Simulation summary

| compound | symmetry | case | method | remark | result |
|---|---|---|---|---|---|
| AlCuNb2 | No. 139 | - | LDA (VWN) | - | density of states within about 0.2 eV of the Fermi level 0.559 states/eV per atom; mean Fermi velocity 4.642 10⁵ m/s |
| Cs2O5S2 | No. 1 | - | PBEsol | doubtful | electron effective mass 3.08 electron masses |
| LiO6RbTa2 | No. 25 | - | PBEsol | - | bulk modulus 165 GPa |
| As2Ca2CsK | No. 99 | - | TASK | - | electron effective mass 0.87 electron masses |
| BiSSc2 | No. 12 | - | LDA (VWN) | - | density of states within about 0.4 eV of the Fermi level 0.550 states/eV per atom |
| AsTiZr | No. 139 | pressurized to 15 GPa | MACE-MPA-0 (machine-learned potential) | - | volume 16.3 Å³ per atom |
| Al2GaIn2N5 | No. 160 | uniaxial strain ε = +2% along [1-100] | r2SCAN | doubtful | static dielectric constant 10.5 |
| La3LuS4 | No. 65 | - | PBEsol | - | density of states within about 0.2 eV of the Fermi level 0.493 states/eV per atom; shear modulus (Hill average) 43.60 GPa; Young's modulus (Hill average) 113.2 GPa; Poisson's ratio (Hill average) 0.298; longitudinal speed of sound in a polycrystal 4.832 km/s; transverse speed of sound in a polycrystal 2.591 km/s |
| O6RuSr2Ti | No. 87 | - | r2SCAN | - | formation energy -2.77 eV per atom |
| Cu2NiSiO4 | P2/m | -1.6% uniaxial strain along [001] | PBEsol | - | magnetic moment 0.25 μB per atom |
| ordered Ga0.2Al0.8Sb | No. 119 | - | r2SCAN | - | formation energy -0.26 eV per atom |
| AsBePPb | No. 24 | - | PBEsol | without LO-TO splitting | highest zone-center phonon 562 cm⁻¹ |
| BiO5SbSi | No. 8 | - | PBEsol | doubtful | hole mass (harmonic mean over directions) 3.201 m_e |
| Ag3Mg2Si4Sr2Zn | No. 8 | - | PET-MAD-S 1.6 (machine-learned potential) | - | transverse speed of sound in a polycrystal 2.534 km/s; elastic Debye temperature 306.0 K |
| InB3P4 | R3m | at 10 GPa | HSE12 | - | calculated band gap 0.00 eV |
| O2Ti3VZr2 | No. 44 | uniaxial strain ε = -3.6% along [010] | HSE06 | - | density of states within about 0.2 eV of the Fermi level 0.419 states/eV per atom; energy relative to the unstrained cell 16.09 meV/atom; uniaxial stress, positive in tension -10.16 GPa |